[r²SCAN+rVV10, harmonic] CdInTeI in R3m: r2SCAN-calculated lowest optical vibrational frequency at Γ (minus sign for imaginary modes) = 26 1/cm, highest optical phonon frequency at the Gamma point calculated with r2SCAN without LO/TO splitting = 134 1/cm, ω_min at cell-doubling q-points (r2SCAN, negative if imaginary) = -13 1/cm, softest unstable phonon frequency calculated with the r2SCAN functional (negative, or 0 if there is none) = -13 1/cm, r²SCAN maximum phonon frequency ω_max = 153 1/cm
[r2SCAN meta-GGA] Ca2PtO4 in P-62m: volume per atom = 12.2 A^3/atom
[r²SCAN+rVV10] ScSnSe3 in P-31m: crystal density = 4.93 g/cm³, energy above the lowest-energy combination of other phases = 144 meV atom⁻¹, E_coh = 4.23 eV/atom
[r²SCAN+U] MgVSiO4 in Imma: volume per atom = 9.9 A^3/atom